Formula & Case & Method & Remark & Result \\
\hline
rearranged form of amorphous Si3N4 with NH2 and NH, then modified (added HF: 6.9 per nm²) & recoil ejection of SiF2(NH2)(NH3) from the surface, kick along the outward normal to the group fragment of 1 Si, 2 F, 2 N and 5 H as a whole, which has 1 Si-N bond to the surface and whose Si lies 1.24 Å below the highest atom, 1.16 nm² cell at 0 K, one trajectory after a recoil of 7.98 eV, the departing fragment being the kicked atoms with any ligands that hung on them, less any that have broken away & r2SCAN molecular dynamics & may be off, as the trajectory didn't conserve energy well; a learned potential made the glass & sphere-projected magnetic moment of the leaving fragment at 379.7 fs 0.00 Bohr magnetons \\
rearranged form of amorphous HfO2 with F, then modified (O replaced by 2 F: 1.7 per nm²) & recoil ejection of HfF from the surface, kick along the outward normal to the group HfF as a whole, which has 5 Hf-O and 2 Hf-F bonds to the surface and whose Hf lies 3.35 Å below the highest atom, 1.19 nm² cell at 0 K, one trajectory after a recoil of 18.64 eV, the departing fragment being the kicked atoms with any ligands that hung on them, less any that have broken away & r2SCAN molecular dynamics & may be off, as the trajectory didn't conserve energy well; a learned potential made the glass & sphere-projected magnetic moment of the leaving fragment at 119.86 fs 0.00 Bohr magnetons; sphere-projected magnetic moment of the leaving fragment at 146.58 fs 0.00 Bohr magnetons; sphere-projected magnetic moment of the leaving fragment at 176.03 fs 0.00 Bohr magnetons; sphere-projected magnetic moment of the leaving fragment at 203.44 fs 0.00 Bohr magnetons; sphere-projected magnetic moment of the leaving fragment at 235.34 fs 0.00 Bohr magnetons; sphere-projected magnetic moment of the leaving fragment at 267.12 fs 0.00 Bohr magnetons \\